Relaxed structures from a DFT study of the etch step PF3(g) → F (on 1 Ge) + PF2 (on 1 O) (PF3 breaking its P-F bond) on bare rutile GeO2(110)

They can include metastable forms, forms that only their symmetry keeps from distorting, and reference structures, such as a clean host or a free molecule. Many lattices were held, and may come from another functional. Learned potentials proposed many of the starting structures, and made any amorphous part.

A slab (3 F, 48 Ge, 96 O and 1 P atoms), relaxed in r2SCAN+rVV10 with the first 72 atoms held:
148
Lattice="10.6193 0 0 3.3333 10.0826 0 0 0 27.5" pbc="T T F"
O 6.471 0.84 6
O 8.796 2.521 6
O 11.121 4.201 6
O 2.828 5.881 6
O 5.153 7.562 6
O 7.478 9.242 6
Ge 5.308 0 7.066
Ge 7.633 1.681 7.066
Ge 9.959 3.361 7.066
Ge 12.284 5.041 7.066
Ge 3.99 6.722 7.066
Ge 6.316 8.402 7.066
O 8.778 0.096 7.162
O 4.163 1.584 7.163
O 11.103 1.776 7.162
O 6.489 3.264 7.163
O 2.809 3.457 7.162
O 8.814 4.944 7.163
O 5.135 5.137 7.162
O 11.139 6.625 7.163
O 7.46 6.818 7.162
O 2.846 8.305 7.163
O 9.786 8.498 7.162
O 5.171 9.986 7.163
Ge 10.618 0 7.459
Ge 2.324 1.68 7.459
Ge 4.649 3.361 7.459
Ge 6.975 5.041 7.459
Ge 9.3 6.722 7.459
Ge 11.626 8.402 7.459
O 6.47 0.84 8.44
O 8.796 2.52 8.44
O 11.121 4.2 8.44
O 2.827 5.881 8.44
O 5.153 7.561 8.44
O 7.478 9.242 8.44
O 10.617 0 9.256
O 2.323 1.68 9.256
O 4.649 3.361 9.256
O 6.974 5.041 9.256
O 9.299 6.722 9.256
O 11.625 8.402 9.256
Ge 6.47 0.84 10.282
Ge 8.795 2.52 10.282
Ge 11.121 4.2 10.282
Ge 2.827 5.881 10.282
Ge 5.152 7.561 10.282
Ge 7.478 9.242 10.282
O 8.347 0.692 10.391
O 4.593 0.988 10.39
O 10.672 2.372 10.391
O 6.918 2.668 10.39
O 2.378 4.053 10.391
O 9.244 4.349 10.39
O 4.704 5.733 10.391
O 11.569 6.029 10.39
O 7.029 7.413 10.391
O 3.275 7.71 10.39
O 9.355 9.094 10.391
O 5.601 9.39 10.39
Ge 1.161 0.84 10.512
Ge 3.486 2.52 10.512
Ge 5.811 4.201 10.512
Ge 8.137 5.881 10.512
Ge 10.462 7.562 10.512
Ge 12.788 9.242 10.512
O 10.617 -0.001 11.677
O 2.323 1.68 11.677
O 4.649 3.36 11.677
O 6.974 5.041 11.677
O 9.3 6.721 11.677
O 11.625 8.402 11.677
O 6.477 0.841 12.248
O 11.117 4.195 12.25
O 2.828 5.88 12.248
O 7.478 9.24 12.248
O 8.797 2.519 12.257
O 5.154 7.56 12.25
Ge 5.309 0.001 13.407
Ge 7.638 1.684 13.429
Ge 9.953 3.357 13.431
Ge 12.282 5.04 13.409
Ge 3.99 6.72 13.416
Ge 6.316 8.401 13.416
O 8.743 0.146 13.545
O 4.2 1.532 13.531
O 11.067 1.825 13.545
O 6.525 3.214 13.538
O 2.772 3.508 13.538
O 8.85 4.894 13.538
O 5.097 5.189 13.54
O 11.176 6.573 13.531
O 7.423 6.87 13.54
O 2.884 8.253 13.533
O 9.748 8.549 13.539
O 5.209 9.933 13.533
Ge 2.325 1.679 13.642
Ge 4.649 3.36 13.646
Ge 6.975 5.04 13.648
Ge 9.3 6.72 13.647
Ge 11.625 8.399 13.642
Ge 3.333 10.08 13.643
O 6.461 0.839 14.664
O 8.793 2.524 14.698
O 11.126 4.21 14.668
O 2.827 5.885 14.674
O 5.151 7.563 14.676
O 7.475 9.244 14.673
O 2.337 1.669 15.486
O 4.649 3.358 15.492
O 6.974 5.042 15.494
O 9.303 6.72 15.493
O 11.632 8.385 15.487
O 3.345 10.063 15.492
Ge 6.468 0.836 16.456
Ge 8.801 2.514 16.531
Ge 11.127 4.202 16.462
Ge 2.83 5.882 16.471
Ge 5.156 7.557 16.473
Ge 7.477 9.239 16.47
O 8.304 0.721 16.719
O 10.659 2.422 16.721
Ge 1.169 0.849 16.844
O 4.63 0.932 16.773
O 6.948 2.605 16.758
O 2.347 4.104 16.765
O 9.295 4.301 16.763
O 4.668 5.783 16.774
O 11.613 5.978 16.778
O 6.994 7.464 16.774
O 3.317 7.662 16.786
O 9.318 9.141 16.763
Ge 12.781 9.239 16.84
O 5.634 9.336 16.785
Ge 3.492 2.521 16.867
Ge 5.819 4.192 16.866
Ge 8.145 5.873 16.868
Ge 10.462 7.559 16.869
O 10.59 0.039 17.93
O 2.325 1.679 17.933
O 4.654 3.358 17.942
O 6.982 5.031 17.939
O 9.301 6.721 17.943
O 11.626 8.411 17.936
F 8.854 2.421 18.795
P 9.358 1.392 19.995
F 10.815 1.942 20.058
F 8.759 2.288 21.136

A slab (3 F, 48 Ge, 96 O and 1 P atoms), relaxed in r2SCAN+rVV10 with the first 72 atoms held:
148
Lattice="10.6193 0 0 3.3333 10.0826 0 0 0 27.5" pbc="T T F"
O 6.471 0.84 6
O 8.796 2.521 6
O 11.121 4.201 6
O 2.828 5.881 6
O 5.153 7.562 6
O 7.478 9.242 6
Ge 5.308 0 7.066
Ge 7.633 1.681 7.066
Ge 9.959 3.361 7.066
Ge 12.284 5.041 7.066
Ge 3.99 6.722 7.066
Ge 6.316 8.402 7.066
O 8.778 0.096 7.162
O 4.163 1.584 7.163
O 11.103 1.776 7.162
O 6.489 3.264 7.163
O 2.809 3.457 7.162
O 8.814 4.944 7.163
O 5.135 5.137 7.162
O 11.139 6.625 7.163
O 7.46 6.818 7.162
O 2.846 8.305 7.163
O 9.786 8.498 7.162
O 5.171 9.986 7.163
Ge 10.618 0 7.459
Ge 2.324 1.68 7.459
Ge 4.649 3.361 7.459
Ge 6.975 5.041 7.459
Ge 9.3 6.722 7.459
Ge 11.626 8.402 7.459
O 6.47 0.84 8.44
O 8.796 2.52 8.44
O 11.121 4.2 8.44
O 2.827 5.881 8.44
O 5.153 7.561 8.44
O 7.478 9.242 8.44
O 10.617 0 9.256
O 2.323 1.68 9.256
O 4.649 3.361 9.256
O 6.974 5.041 9.256
O 9.299 6.722 9.256
O 11.625 8.402 9.256
Ge 6.47 0.84 10.282
Ge 8.795 2.52 10.282
Ge 11.121 4.2 10.282
Ge 2.827 5.881 10.282
Ge 5.152 7.561 10.282
Ge 7.478 9.242 10.282
O 8.347 0.692 10.391
O 4.593 0.988 10.39
O 10.672 2.372 10.391
O 6.918 2.668 10.39
O 2.378 4.053 10.391
O 9.244 4.349 10.39
O 4.704 5.733 10.391
O 11.569 6.029 10.39
O 7.029 7.413 10.391
O 3.275 7.71 10.39
O 9.355 9.094 10.391
O 5.601 9.39 10.39
Ge 1.161 0.84 10.512
Ge 3.486 2.52 10.512
Ge 5.811 4.201 10.512
Ge 8.137 5.881 10.512
Ge 10.462 7.562 10.512
Ge 12.788 9.242 10.512
O 10.617 -0.001 11.677
O 2.323 1.68 11.677
O 4.649 3.36 11.677
O 6.974 5.041 11.677
O 9.3 6.721 11.677
O 11.625 8.402 11.677
O 2.825 5.887 12.246
O 7.473 9.245 12.246
O 6.495 0.846 12.253
O 8.799 2.516 12.273
O 11.107 4.179 12.255
O 5.152 7.563 12.251
Ge 5.316 0.006 13.394
Ge 12.275 5.033 13.396
Ge 3.992 6.716 13.419
Ge 6.319 8.398 13.419
O 4.202 1.534 13.517
Ge 7.653 1.7 13.477
O 6.519 3.22 13.547
Ge 9.934 3.348 13.479
O 2.775 3.509 13.526
O 8.846 4.901 13.547
O 5.096 5.191 13.537
O 11.173 6.571 13.517
O 7.422 6.872 13.537
O 2.889 8.258 13.546
O 9.746 8.546 13.525
O 5.202 9.929 13.545
O 8.754 0.137 13.567
Ge 2.331 1.681 13.61
O 11.071 1.812 13.565
Ge 4.65 3.361 13.646
Ge 9.298 6.72 13.647
Ge 11.62 8.394 13.605
Ge 3.333 10.081 13.633
Ge 6.975 5.039 13.654
O 6.449 0.825 14.656
O 8.795 2.523 14.75
O 11.141 4.215 14.661
O 2.825 5.887 14.671
O 5.152 7.562 14.678
O 7.473 9.246 14.671
O 11.615 8.348 15.448
O 2.373 1.67 15.451
O 4.638 3.37 15.494
O 6.962 5.06 15.498
O 9.296 6.734 15.496
O 3.352 10.057 15.544
Ge 6.469 0.828 16.448
Ge 11.135 4.196 16.454
Ge 2.831 5.884 16.469
Ge 5.156 7.557 16.474
Ge 7.474 9.24 16.471
O 8.297 0.672 16.645
Ge 1.226 0.908 16.738
O 10.706 2.41 16.663
Ge 8.8 2.512 16.745
O 6.916 2.584 16.706
O 9.327 4.323 16.715
Ge 12.705 9.207 16.712
O 4.628 0.927 16.769
O 2.355 4.105 16.763
O 4.66 5.797 16.793
O 11.618 5.98 16.777
O 6.985 7.476 16.791
O 3.308 7.689 16.774
O 9.315 9.133 16.763
O 5.609 9.351 16.782
Ge 3.521 2.537 16.871
Ge 5.837 4.175 16.868
Ge 8.157 5.851 16.869
Ge 10.438 7.537 16.875
O 2.339 1.669 17.907
O 6.996 5.014 17.936
O 11.639 8.401 17.904
O 10.558 0.043 17.959
O 4.66 3.371 17.953
O 9.289 6.718 17.956
F 8.856 2.41 18.493
P 10.291 0.031 19.602
F 0.502 1.305 19.961
F 4.123 9.044 19.95

A slab (3 F, 48 Ge, 96 O and 1 P atoms), relaxed in r2SCAN+rVV10 with the first 72 atoms held:
148
Lattice="10.6193 0 0 3.3333 10.0826 0 0 0 27.5" pbc="T T F"
O 6.471 0.84 6
O 8.796 2.521 6
O 11.121 4.201 6
O 2.828 5.881 6
O 5.153 7.562 6
O 7.478 9.242 6
Ge 5.308 0 7.066
Ge 7.633 1.681 7.066
Ge 9.959 3.361 7.066
Ge 12.284 5.041 7.066
Ge 3.99 6.722 7.066
Ge 6.316 8.402 7.066
O 8.778 0.096 7.162
O 4.163 1.584 7.163
O 11.103 1.776 7.162
O 6.489 3.264 7.163
O 2.809 3.457 7.162
O 8.814 4.944 7.163
O 5.135 5.137 7.162
O 11.139 6.625 7.163
O 7.46 6.818 7.162
O 2.846 8.305 7.163
O 9.786 8.498 7.162
O 5.171 9.986 7.163
Ge 10.618 0 7.459
Ge 2.324 1.68 7.459
Ge 4.649 3.361 7.459
Ge 6.975 5.041 7.459
Ge 9.3 6.722 7.459
Ge 11.626 8.402 7.459
O 6.47 0.84 8.44
O 8.796 2.52 8.44
O 11.121 4.2 8.44
O 2.827 5.881 8.44
O 5.153 7.561 8.44
O 7.478 9.242 8.44
O 10.617 0 9.256
O 2.323 1.68 9.256
O 4.649 3.361 9.256
O 6.974 5.041 9.256
O 9.299 6.722 9.256
O 11.625 8.402 9.256
Ge 6.47 0.84 10.282
Ge 8.795 2.52 10.282
Ge 11.121 4.2 10.282
Ge 2.827 5.881 10.282
Ge 5.152 7.561 10.282
Ge 7.478 9.242 10.282
O 8.347 0.692 10.391
O 4.593 0.988 10.39
O 10.672 2.372 10.391
O 6.918 2.668 10.39
O 2.378 4.053 10.391
O 9.244 4.349 10.39
O 4.704 5.733 10.391
O 11.569 6.029 10.39
O 7.029 7.413 10.391
O 3.275 7.71 10.39
O 9.355 9.094 10.391
O 5.601 9.39 10.39
Ge 1.161 0.84 10.512
Ge 3.486 2.52 10.512
Ge 5.811 4.201 10.512
Ge 8.137 5.881 10.512
Ge 10.462 7.562 10.512
Ge 12.788 9.242 10.512
O 10.617 -0.001 11.677
O 2.323 1.68 11.677
O 4.649 3.36 11.677
O 6.974 5.041 11.677
O 9.3 6.721 11.677
O 11.625 8.402 11.677
O 8.781 2.519 12.248
O 11.119 4.207 12.245
O 2.823 5.887 12.25
O 5.147 7.566 12.245
O 7.483 9.256 12.248
O 6.466 0.846 12.266
Ge 5.316 0.01 13.444
Ge 7.621 1.675 13.444
Ge 9.955 3.36 13.398
Ge 12.281 5.044 13.416
Ge 3.987 6.726 13.415
Ge 6.316 8.405 13.397
O 8.74 0.148 13.534
O 11.064 1.83 13.52
O 2.769 3.513 13.525
O 8.85 4.896 13.54
O 5.094 5.194 13.525
O 11.175 6.576 13.544
O 7.421 6.872 13.52
O 2.88 8.256 13.543
O 9.748 8.55 13.535
O 5.205 9.936 13.541
Ge 10.614 0.004 13.643
O 4.196 1.538 13.554
Ge 2.318 1.684 13.639
O 6.521 3.218 13.554
Ge 4.645 3.367 13.642
Ge 6.972 5.047 13.64
Ge 9.296 6.725 13.644
Ge 11.621 8.407 13.647
O 6.476 0.832 14.728
O 8.817 2.522 14.656
O 11.126 4.2 14.671
O 2.828 5.88 14.676
O 5.152 7.557 14.67
O 7.47 9.223 14.656
O 10.609 0.014 15.491
O 2.291 1.708 15.484
O 4.622 3.398 15.489
O 6.958 5.081 15.484
O 9.288 6.734 15.492
O 11.617 8.415 15.495
Ge 8.806 2.541 16.442
Ge 7.456 9.239 16.443
Ge 11.124 4.213 16.467
Ge 2.82 5.892 16.47
Ge 5.141 7.563 16.467
Ge 6.452 0.866 16.598
O 4.569 0.934 16.673
O 6.978 2.675 16.67
O 8.331 0.781 16.782
O 10.637 2.442 16.781
Ge 3.475 2.516 16.835
O 2.347 4.117 16.798
Ge 5.819 4.21 16.835
O 9.284 4.316 16.751
O 4.654 5.784 16.797
O 11.603 5.991 16.767
O 6.976 7.469 16.779
O 3.303 7.666 16.767
O 9.277 9.138 16.782
O 5.621 9.343 16.752
Ge 1.151 0.849 16.866
Ge 8.132 5.892 16.867
Ge 10.445 7.579 16.858
Ge 12.778 9.265 16.858
O 10.615 0.004 17.942
O 2.323 1.685 17.934
O 4.71 3.276 17.922
O 6.969 5.043 17.934
O 9.298 6.724 17.943
O 11.601 8.435 17.933
P 6.295 1.116 19.144
F 6.845 2.423 19.734
F 4.9 0.998 19.774
F 7.066 0.088 19.989

A slab (3 F, 48 Ge, 96 O and 1 P atoms), relaxed in r2SCAN+rVV10 with the first 72 atoms held:
148
Lattice="10.6193 0 0 3.3333 10.0826 0 0 0 27.5" pbc="T T F"
O 6.471 0.84 6
O 8.796 2.521 6
O 11.121 4.201 6
O 2.828 5.881 6
O 5.153 7.562 6
O 7.478 9.242 6
Ge 5.308 0 7.066
Ge 7.633 1.681 7.066
Ge 9.959 3.361 7.066
Ge 12.284 5.041 7.066
Ge 3.99 6.722 7.066
Ge 6.316 8.402 7.066
O 8.778 0.096 7.162
O 4.163 1.584 7.163
O 11.103 1.776 7.162
O 6.489 3.264 7.163
O 2.809 3.457 7.162
O 8.814 4.944 7.163
O 5.135 5.137 7.162
O 11.139 6.625 7.163
O 7.46 6.818 7.162
O 2.846 8.305 7.163
O 9.786 8.498 7.162
O 5.171 9.986 7.163
Ge 10.618 0 7.459
Ge 2.324 1.68 7.459
Ge 4.649 3.361 7.459
Ge 6.975 5.041 7.459
Ge 9.3 6.722 7.459
Ge 11.626 8.402 7.459
O 6.47 0.84 8.44
O 8.796 2.52 8.44
O 11.121 4.2 8.44
O 2.827 5.881 8.44
O 5.153 7.561 8.44
O 7.478 9.242 8.44
O 10.617 0 9.256
O 2.323 1.68 9.256
O 4.649 3.361 9.256
O 6.974 5.041 9.256
O 9.299 6.722 9.256
O 11.625 8.402 9.256
Ge 6.47 0.84 10.282
Ge 8.795 2.52 10.282
Ge 11.121 4.2 10.282
Ge 2.827 5.881 10.282
Ge 5.152 7.561 10.282
Ge 7.478 9.242 10.282
O 8.347 0.692 10.391
O 4.593 0.988 10.39
O 10.672 2.372 10.391
O 6.918 2.668 10.39
O 2.378 4.053 10.391
O 9.244 4.349 10.39
O 4.704 5.733 10.391
O 11.569 6.029 10.39
O 7.029 7.413 10.391
O 3.275 7.71 10.39
O 9.355 9.094 10.391
O 5.601 9.39 10.39
Ge 1.161 0.84 10.512
Ge 3.486 2.52 10.512
Ge 5.811 4.201 10.512
Ge 8.137 5.881 10.512
Ge 10.462 7.562 10.512
Ge 12.788 9.242 10.512
O 10.617 -0.001 11.677
O 2.323 1.68 11.677
O 4.649 3.36 11.677
O 6.974 5.041 11.677
O 9.3 6.721 11.677
O 11.625 8.402 11.677
O 11.118 4.195 12.249
O 2.829 5.881 12.247
O 5.154 7.561 12.249
O 7.479 9.241 12.248
O 6.476 0.842 12.25
O 8.797 2.518 12.256
Ge 5.31 0 13.41
Ge 7.638 1.683 13.43
Ge 9.954 3.356 13.428
Ge 12.283 5.039 13.408
Ge 3.991 6.72 13.415
Ge 6.317 8.4 13.415
O 8.743 0.145 13.543
O 4.201 1.532 13.531
O 11.067 1.825 13.543
O 6.525 3.213 13.538
O 2.773 3.508 13.537
O 8.851 4.894 13.537
O 5.098 5.189 13.537
O 11.177 6.573 13.531
O 7.423 6.869 13.537
O 2.884 8.252 13.533
O 9.749 8.549 13.536
O 5.209 9.932 13.533
Ge 2.326 1.678 13.641
Ge 4.65 3.36 13.646
Ge 6.975 5.039 13.648
Ge 9.3 6.72 13.645
Ge 11.626 8.4 13.642
Ge 3.333 10.08 13.642
O 6.462 0.838 14.669
O 8.794 2.523 14.696
O 11.126 4.207 14.665
O 2.828 5.883 14.672
O 5.153 7.562 14.675
O 7.477 9.243 14.673
O 2.336 1.671 15.487
O 4.649 3.358 15.492
O 6.973 5.042 15.493
O 9.302 6.721 15.492
O 11.63 8.388 15.486
O 3.343 10.066 15.492
Ge 6.469 0.836 16.464
Ge 8.8 2.515 16.526
Ge 11.126 4.202 16.458
Ge 2.831 5.882 16.468
Ge 5.157 7.557 16.471
Ge 7.478 9.24 16.47
O 8.306 0.724 16.725
O 10.657 2.423 16.724
Ge 1.167 0.845 16.842
O 4.63 0.932 16.774
O 6.95 2.607 16.761
O 2.346 4.103 16.764
O 9.294 4.301 16.757
O 4.669 5.783 16.771
O 11.611 5.977 16.77
O 6.994 7.464 16.772
O 3.318 7.662 16.779
O 9.318 9.142 16.765
Ge 12.779 9.239 16.846
O 5.635 9.336 16.78
Ge 3.49 2.52 16.867
Ge 5.817 4.191 16.867
Ge 8.144 5.873 16.866
Ge 10.462 7.558 16.866
O 10.594 0.035 17.932
O 2.317 1.681 17.935
O 4.65 3.359 17.942
O 6.981 5.032 17.938
O 9.302 6.718 17.941
O 11.628 8.4 17.933
F 8.875 2.434 18.833
P 9.711 1.647 20.021
F 8.756 0.415 20.09
F 9.044 2.475 21.177
